First-principles data

Q: What does r2SCAN+rVV10 give for LaBiSe (space group P4/nmm)?
A: The absorption of a small sphere in water (400 to 700 nm) is 23 μm²/μm³ and the absorption of a small sphere in water (700 to 1350 nm) is 5.7 μm²/μm³.

Task: estimate the r2SCAN result for Y2AgSi2 (space group P4/mbm).
Answer: permittivity at 633 nm (ε1) 6.5 and permittivity at 633 nm (ε2) 13